Q: What does LDA give for a Br(S) center (8-fold site) in HgRb6S4 in P63mc (1 in every 16 substituted) (remark: doubtful: it includes the strain energy of another functional's geometry)?
A: The substitutional energy is -0.1 eV.

Task: estimate the HSE06 result for a N(S) center (site 1 of 3) in SnPb5S3Se3 in Pmm2 (1 in every 12 substituted) (remark: doubtful).
Answer: substitutional energy 4.0 eV

Task: estimate the GGA-PBEsol result for a Si(P) center (site 2 of 2) in Al7P2As3Sb2 in R3m (1 in every 8 substituted).
Answer: substitutional energy 1.6 eV

Q: What does r2SCAN+SOC give for Sn substituting for In in Y2ScInN4 in C2/m (1 in 4)?
A: The substitutional energy is 1.2 eV.

Q: What does MACE-MPA-0 (machine-learned potential) give for a Zn(Al) center (site 1 of 2) in Al4Cu2NiRu in Amm2 (1 in every 16 substituted)?
A: The substitutional energy is 0.6 eV.

Q: What does r²SCAN give for a Mo(Al) center in AlN in F-43m (1 in every 16 substituted)?
A: The substitutional energy is 5.7 eV.

Task: estimate the GGA-PBEsol result for S substituting for Se (next to 4 Zn) in CdZn3Se4 in P-4m2 (1 in 16).
Answer: substitutional energy -0.2 eV

Task: estimate the r2SCAN+D3(BJ) result for a Sn(Nb) center in Nb2O5 in P-1 (1 in every 8 substituted) (remark: doubtful: it includes the strain energy of another functional's geometry).
Answer: substitutional energy 6.0 eV

Task: estimate the PET-MAD-S 1.6 (machine-learned potential) result for Mg substituting for Zn in HfCuZn in P31m (1 in 9) (remark: doubtful: it relaxed to a cell whose proportions differ from the given one's by over 8%).
Answer: substitutional energy 0.8 eV

Q: What does r²SCAN give for a Pd(Ni) center in AlAuNiZr in P-6m2 (1 in every 8 substituted)?
A: The substitutional energy is -0.5 eV.

Q: What does HSE06 give for Gd substituting for Ba in scheelite-type BaWO4 in I41/a (1 in 4) (remark: doubtful: it includes the strain energy of another functional's geometry)?
A: The substitutional energy is 1.3 eV.

Task: estimate the rev-vdW-DF2 result for a Sn(Al) center in AlPtLa2 in R3m (1 in every 8 substituted) (remark: doubtful: it includes the strain energy of another functional's geometry).
Answer: substitutional energy 0.1 eV